Simulation summary

When an In dangling bond (backed by two P and one O) with added OH near the interface of Al2O3 on In-terminated InP(001) (0.4 Å into the InP from interface 1, the upper cation-terminated (001) face of InP against Al2O3) is calculated with r2SCAN (remark: one site in one model; shallow levels aren't counted; a lower structure may be missing; the passivant also bonds to other atoms), the charge state stable throughout the band gap of InP is 0.00 e.